Simulation summary

| crystal | symmetry | system | functional | bulk modulus K [GPa] |
|---|---|---|---|---|
| V₂PdAu | P4/mmm, No. 123 | at the lattice parameters of V₂PdCu | GGA-PBEsol | 336 |